HSE06@PBE run on K5 Na1 Se3 [P-62m, #189] finished: calculated lowest direct bandgap = 1.952 eV
DFT-LDA run on MoPF [P-6m2] (remark: doubtful: it includes the strain energy of another functional's geometry) finished: E_form = -0.72 eV atom⁻¹
DFT (PBE) run on Ge3 V1 [Pm-3n, #223] finished: magnetization M = 0.39 μB/atom
DFT (PBE) run on Ga5Sb3Bi2 [R3m] finished: volumetric mass density = 5.987 g/cm3, mean nearest-neighbour (NN) spacing = 2.716 Å, lattice parameter along the a axis = 4.463 Å, c lattice constant = 54.60 Å, avg. NN distance at the Ga site (4 neighbors) = 2.732 Å
DFT (PBE) run on Na1 Sb1 Te2 [R-3m, #166] (remark: doubtful: it includes the strain energy of another functional's geometry) finished: ΔE relative to P3m1 = -110.2 meV per atom
DFT (PBE) run on Ag1 Co1 [P-6m2, #187], -1% uniaxial strain along [11-20] finished: calculated electronic band gap = 0.00 eV
PBE+D3(BJ) run on Mo2 S8 V1 W1 [Imm2, #44] finished: DOS within ~0.4 eV of E_F = 0.236 states/eV per atom
DFT (PBE) run on Ge2 Nb1 Si2 Ti1 [C2, #5], -0.8% biaxial strain in the (100) plane finished: longest Ge–neighbour distance in the first coordination sphere = 3.316 Å, (100) out-of-plane strain = 0.349 %
rigid-ion Morse (force field) run on Ge1 O6 Si2 [C2, #5] finished: cell volume per atom = 13.7 Å^3/atom
GFN1-xTB (tight binding) run on Mo1 S9 W2 [Cmmm, #65], at 4 GPa finished: cell volume per atom = 26.2 Å^3/atom
PW91 run on N5 Nb2 Ti3 [R-3m, #166], -1.2% biaxial strain in the (10-10) plane finished: DOS within ~0.2 eV of E_F = 0.398 states/eV per atom
PET-OMat-S (machine-learned potential) run on Ag1 Ti2 [I4/mmm, #139], +3% uniaxial strain along [110], other dimensions held finished: E_strained − E_unstrained = 6.330 meV per atom, tension-positive uniaxial stress = 3.353 GPa
DFT (PBE) run on Li4 Mn1 Sb2 [I4/mcm, #140] finished: max. atomic spin moment m_s = 3.580 Bohr magnetons
revTPSS run on Al3 Ga1 O6 [R-3, #148], R-3 order with 50% unlike pairs (remark: doubtful: it includes the strain energy of another functional's geometry) finished: E_form = -2.79 eV atom⁻¹
DFT (PBE) run on Nb2RuCo [P4/mmm] finished: cell volume per atom = 15.3 Å^3/atom
PBE+D3(BJ) run on Al3 Ga5 Te8 [P3m1, #156], on the lattice of Ga5Al3Se8 finished: calculated electronic band gap = 0.00 eV